Simulation summary

Formula & Space group & Case & Theory & Net moment [μB per atom] \\
\hline
Mn2SSe & C2/m & +1.6% uniaxial strain along [001] & mBJ & 0.00 \\